First-principles data

3C-SiC; DFT (PBE); energy relative to the P3m1 phase 0.38 meV/atom
rock-salt ZnS; r2SCAN+D3(BJ) (remark: doubtful: it includes the strain energy of another functional's geometry); energy relative to the P3m1 phase 289.1 meV/atom